formula, space group, system, theory, remark, result
α-cristobalite SiO2(101) with 4.9 single silanols per nm², -, "band of the O-H stretch of hydrogen-bonded OH bonded to Si (mixed with the O-H stretch of hydrogen-bonded OH bonded to Ge; the lower in wavenumber of 2 such; one mode per cell) at the reacting site before the step Ge-O-H* + HfCl4 → Ge-O-HfCl3* + HCl (earlier: GeCl4 binds at O-H and loses Cl as HCl, then H2O replaces the grafted group's Cl with OH, releasing HCl (three times)), 1.6 nm² cell", r²SCAN+rVV10, such values missed their lab check in r2SCAN+rVV10, "harmonic wavenumber 3441 cm^-1; harmonic freq. (deuterated, H → D) 2507 cm^-1"
4H-SiC, -, "(Si_{C} + Si_{C}) complex, 4H polytype, charge +2, Cs symmetry, local vibrational mode: the 2nd highest of 3, mostly of atoms other than the defect's Si, in a phonon gap", HSE06 at r²SCAN's lattice, "its lab check passed, but had no case like this", harmonic wavenumber 664 cm^-1
amorphous InGaZnO₄ surface carrying 6.9 × 10¹⁴ OH/cm², -, "band of the antisymmetric Mo-O stretch of O bonded to Mo (one mode per cell) at the reacting site before the step O-H* + O-MoO2Cl* → (O)2MoO2* + HCl (earlier: MoO2Cl2 binds at O-H and loses Cl as HCl), 1.2 nm² cell", rev-vdW-DF2, "such values missed their lab check in r2SCAN+rVV10; one small patch, and a learned potential made the glass", harmonic wavenumber 909 cm^-1
β-Si3N4(0001) with 6.0 NH2 and 6.0 NH per nm², -, "band of the twist of NH2 bonded to Hf and Si (the lower in wavenumber of 2 such; one mode per cell) at the reacting site after the step N-HfCl(NH2)2* + NH3 → N-Hf(NH2)3* + HCl (earlier: HfCl4 binds at N-H and loses Cl as HCl, then NH3 replaces the grafted group's Cl with NH2, releasing HCl (twice)), 1.5 nm² cell", rev-vdW-DF2, such values missed their lab check in r2SCAN+rVV10; the product may have lower forms, harmonic wavenumber 887 cm^-1
"Ir(111) with 0.25 ML of O in fcc hollows, (2×2)", -, "band of the C-C stretch of CH bonded to two C and Pt (mixed with the bend of CH bonded to two C and Pt; the higher in wavenumber of 2 such; one mode per cell) at the reacting site after the step Pt(MeCp)Me3 → C9H15Pt* + H* (Pt(MeCp)Me3 dissociates at a C-H bond of the ring's methyl), 1.0 nm² cell", GGA-PBEsol, such values missed their lab check in r2SCAN+rVV10; the product may have lower forms, harmonic wavenumber 1462 cm^-1
GaN (gallium nitride), -, "(Si_{Ga} + Li_{Ga}) complex, charge 0, Cs symmetry, local vibrational mode: the 11th highest of 11, in a phonon gap", r²SCAN, "its lab check passed, but had no case like this", harmonic wavenumber 358 cm^-1; harmonic vibrational frequency with silicon-30 substituted for the defect's silicon-28 atom 357 cm^-1; harmonic mode frequency ω (defect Li as ⁶Li instead of ⁷Li) 370 cm^-1; harmonic vibrational frequency with one ¹⁴N atom 1.73 Å from the defect's Si replaced by ¹⁵N 356 cm^-1
hydroxyl-terminated monoclinic HfO₂(1̄11) with 2.3 terminal and 2.3 bridged OH per nm², -, "gain peak (mostly the O-H stretch of hydrogen-bonded OH bonded to two Hf) in the infrared difference spectrum (after less before, reacting groups only, field normal to the surface, 20 cm-1 line width) of the step O-H* + SiH3(NSi2H6) → O-SiH3* + disilazane, 1.3 nm² cell", r²SCAN+rVV10, such values missed their lab check in r2SCAN+rVV10; the product may have lower forms, harmonic wavenumber 3231 cm^-1
"mixed adlayer of H₂S, SH and H on sphalerite-structure ZnS(110), formed by adsorbing one molecule per top-layer Zn and dissociating a third of the molecules", -, "band of the less bonded S-H stretch of hydrogen-bonded SH2 bonded to Zn (one mode per cell) at the reacting site before the step S-H* + HfCl4 → S-HfCl3* + HCl, 1.2 nm² cell", r²SCAN+rVV10, -, "harmonic wavenumber 2428 cm^-1; harmonic freq. (deuterated, H → D) 1743 cm^-1"
bare monoclinic WO3(001), -, "band of the Mo-O stretch of O bonded to Mo (one mode per cell) at the reacting site after the step MoO2Cl2 → MoO2Cl* + Cl*, 1.1 nm² cell", rev-vdW-DF2, such values missed their lab check in r2SCAN+rVV10; the product may have lower forms, harmonic wavenumber 998 cm^-1
Ru(0001) covered by a quarter monolayer of hcp-hollow O in a (2×2) structure, -, "band of the Hf-N stretch of N bonded to two C, Hf and Ru (mixed with the skeletal bend at N bonded to two C, Hf and Ru; one mode per cell) at the reacting site after the step Hf(NMe2)4 → Hf(NMe2)3* + NMe2*, 1.0 nm² cell", GGA-PBEsol, such values missed their lab check in r2SCAN+rVV10; the product may have lower forms, harmonic wavenumber 508 cm^-1
hydroxyl-terminated hexagonal La₂O₃(0001) with a surface OH density of 10.0 nm⁻², -, "band of the bend of OH bonded to Hf and La (mixed with the bend of OH bonded to three La; one mode per cell) at the reacting site after the step O-H* + O-HfCl3* → (O)2HfCl2* + HCl (earlier: HfCl4 binds at O-H and loses Cl as HCl), 1.2 nm² cell", r²SCAN+rVV10, such values missed their lab check in r2SCAN+rVV10; one of several forms of this termination; the product may have lower forms, "harmonic wavenumber 646 cm^-1; harmonic freq. (deuterated, H → D) 482 cm^-1"
clean monoclinic ZrO₂(1̄11) surface, -, "band of the rock of CH3 bonded to N (mixed with the antisymmetric N-C stretch of CH3 bonded to N; the 2nd highest in wavenumber of 3 such; 3 modes per cell) at the reacting site after the step SiMe3(NMe2) → SiMe3* + NMe2*, 1.3 nm² cell", r²SCAN+rVV10, such values missed their lab check in r2SCAN+rVV10; the product may have lower forms, "intensity-weighted band centre (harmonic) 1124 cm^-1; harmonic freq. (deuterated, H → D) 971 cm^-1"
hydroxyl-terminated α-Al₂O₃(0001) (15.3 μ-OH/nm²), -, "band of the O-H stretch of hydrogen-bonded OH bonded to two Al (one mode per cell) at the reacting site after the step O-SiMe3* + Al2Me6 → O-Al2Me5* + SiMe4 (earlier: SiMe3(NMe2) binds at O-H and loses NMe2 as HNMe2), 1.4 nm² cell", r²SCAN+rVV10, such values missed their lab check in r2SCAN+rVV10; the product may have lower forms, "harmonic wavenumber 3619 cm^-1; harmonic freq. (deuterated, H → D) 2636 cm^-1"
HfZrO₄ (hafnium zirconium oxide), #7, "(Si_{Hf} + Mg_{Hf}) complex, polar orthorhombic phase, Hf and Zr in alternate (001) planes, charge -2, C1 symmetry, local vibrational mode: the 2nd highest of 3", HSE06 at r²SCAN's lattice, "its lab check passed, but had no case like this", harmonic wavenumber 900 cm^-1
InP (indium phosphide), -, "(O_{P} + N_{P}) complex, charge +1, Cs symmetry, local vibrational mode: the 2nd highest of 6", r²SCAN, the structure may be metastable in r2SCAN, "harmonic wavenumber 425 cm^-1; harmonic vibrational frequency (64-site supercell, single k-point) 427 cm^-1; ν̃_harm (¹⁴N → ¹⁵N at the defect's N) 412 cm^-1"
AlN (aluminum nitride), -, "(Sc_{Al} + C_{N}) complex, charge +3, C1 symmetry, local vibrational mode: the only one, mainly a stretch of N-C", PBEsol at r²SCAN's lattice, -, harmonic wavenumber 1158 cm^-1